compound	symmetry	system	method	remark	result	measured
orthorhombic Cs$_{3}$HF$_{2}$	Immm, orthorhombic	(001) facet, 19.2 Å thick layer	DFT (LDA)	-	ionization energy 2.67 eV	-
In	-	(110) slab, roughly 13 angstroms thick	DFT (PBE)	-	density of states within about 0.2 eV of the Fermi level 0.564 states/eV per atom	-
tetragonal TiMoN	I4$_{1}$md, tetragonal	(110) facet, 7.4 Å thick layer	DFT (r2SCAN)	doubtful: it includes the strain energy of another functional's geometry	surface energy 2.89 J/m2	-
monoclinic HfTiO$_{4}$	Pc, monoclinic	(010) facet, 10.5 Å thick layer	DFT (PBEsol)	doubtful: the cells may differ in a second way, such as a distortion that only some of them made, so their differences needn't come from the stated change	mean distance to the nearest neighbour 1.895 Å; shortest distance between two atoms 1.824 Å	-
hexagonal Ag$_{2}$Cr$_{3}$Se$_{6}$Te	P$\bar{6}$2m, hexagonal	-	DFT (PBEsol)	-	density of states within about 0.4 eV of the Fermi level 0.542 states/eV per atom; spin polarisation near the Fermi level 63.62 %; largest spin moment on one atom 0.635 μB	-
PdNiSi2	Pmn21	(010) surface, 21.5 Å film	optB86b-vdW	-	work function 4.93 eV	-
In$_{5}$GaSe$_{6}$	-	neutral Ga-on-Se antisite defect (Ga$_{\mathrm{Se}}$) (site 5 of 6) in a sheet, calculated in a cell of 36 atoms	DFT (PBEsol)	-	computed widest gap near the Fermi level 0.658 eV; computed gap between filled and empty levels 0.000 eV	-
rock-salt ZrC	Fm$\bar{3}$m, cubic	-	DFT (PBEsol)	-	lattice constant a 4.668 Å; density 6.742 g/cm³; mean distance to the nearest neighbour 2.334 Å; mean distance from C to its 6 nearest neighbours 2.334 Å	a = 4.683 Å (NaCl type, 296 K), density = 6.7 g/cm³ (fcc)
CdHgZn4Te6	P3m1	neutral Hg-on-Te antisite (site 1 of 6), 36-atom cell, from the pure elements	DFT (PBE)	-	defect formation energy 2.71 eV	-
trigonal Ga$_{4}$SeS$_{3}$	P3m1, trigonal	I substituting for Se (I$_{\mathrm{Se}}$), -2.4% biaxial strain in the (0001) plane, 1/4 doping	PBE+D3(BJ)	doubtful	substitution energy 1.43 eV	-
Al6Te3SeS2	-	sheet	HSEsol	doubtful: it includes the strain energy of another functional's geometry	energy of mixing from Al2TeSe and Al2TeS as such sheets -2.100 meV/atom	-
MoSTe	-	freestanding sheet	DFT (r2SCAN)	doubtful	ionization energy 6.02 eV	-
SnSiO4	Cmmm	(010) surface, 9.8 Å film	SevenNet-l3i5 (machine-learned potential)	-	surface energy 1.22 J/m2	-
Ba2SnTiO6	Amm2	-	DFT (PBEsol)	-	computed widest gap near the Fermi level 1.708 eV; computed gap between filled and empty levels 1.708 eV	-
Cu2CdSnTeS3	Cm	-	DFT (PBEsol)	-	energy of mixing from Cu2CdSnTe4 and Cu2CdSnS4 in the I-42m structure 24.70 meV/atom	-
hexagonal BN	P$\bar{6}$m2, hexagonal	freestanding sheet, 3L	r2SCAN+rVV10	-	electron affinity 1.05 eV	BN (cubic, F-43m): electron affinity = -0.3 eV
tetragonal Sr$_{2}$AsF	P4/mmm, tetragonal	Se substituting for As (Se$_{\mathrm{As}}$), ε$_{biaxial}$ = -3%, strain plane (001) in the ordered-cell basis, doping level 1/8	DFT (PBEsol)	-	lattice constant a 4.848 Å; lattice constant c 4.098 Å; mean distance from the doped site to its 8 nearest neighbours 3.233 Å; change in volume per atom -0.155 %	-
L1₁-ordered PtCu	-	(11$\bar{2}$0) facet, 8.2 Å thick layer	DFT (r2SCAN)	doubtful: it includes the strain energy of another functional's geometry	surface energy 2.15 J/m2	-
ZrSeTe	P3m1	-	PBE+D3(BJ)	-	lattice constant a 3.791 Å; lattice constant c 6.326 Å	-
monoclinic PbGeO$_{2}$	Pc, monoclinic	-	DFT (LDA)	-	hole mass (harmonic mean over directions) 1.729 m_e	-
LaTaO4	I-4m2	(100) surface, 4.0 Å film	DFT (PBE)	-	surface energy 0.42 J/m2	-
rhombohedral C$_{3}$Si$_{5}$	R3m, rhombohedral	(11$\bar{2}$0) facet, 7.9 Å thick layer	WC	-	density of states within about 0.2 eV of the Fermi level 0.293 states/eV per atom	-
chalcopyrite MgSiAs$_{2}$	-	(110) facet, 10.5 Å thick layer	SevenNet-l3i5+D3(BJ) (machine-learned potential)	-	surface energy 0.86 J/m2	-
orthorhombic CsBaI$_{3}$	Pnma, orthorhombic	(001) facet, 10.1 Å thick layer	HSE06@PBE	-	ionization energy 6.18 eV	-
hexagonal Laves phase ZrAl$_{2}$	-	(10$\bar{1}$0) facet, 9.1 Å thick layer	DFT (r2SCAN)	-	mean distance to the nearest neighbour 2.740 Å; distance between the film's outermost nuclei 8.010 Å; shortest distance between two atoms 2.481 Å	-
cubic Mn	Fm$\bar{3}$m, cubic	neutral C in an interstitial position (C$_{\mathrm{i}}$), calculated in a cell of 27 atoms	DFT (PBE)	doubtful	largest shift of a host atom 0.128 Å	-
La2OS2	Pnma	(010) surface, 6.1 Å film	SevenNet-l3i5 (machine-learned potential)	-	surface energy 0.81 J/m2	-
tetragonal InGaN$_{2}$	I$\bar{4}$2d, tetragonal	(110) facet, 3.4 Å thick layer	RPBE	doubtful: it includes the strain energy of another functional's geometry	surface energy 1.11 J/m2	-
monoclinic TiSnSe$_{4}$	P2/m, monoclinic	freestanding sheet, 4L	vdW-DF2	-	density of states within about 0.2 eV of the Fermi level 0.340 states/eV per atom	-
chalcopyrite CuInSe$_{2}$	-	(110) facet, 4.1 Å thick layer	WC	doubtful: it includes the strain energy of another functional's geometry	surface energy 0.43 J/m2	-
cubic Cs$_{2}$AgYBr$_{6}$	Fm$\bar{3}$m, cubic	-	PBE0	-	computed widest gap near the Fermi level 5.410 eV; computed gap between filled and empty levels 5.410 eV	-
InGaAs2	Cm	(010) surface, 8.3 Å film	DFT (PBE)	-	electron affinity 3.74 eV	-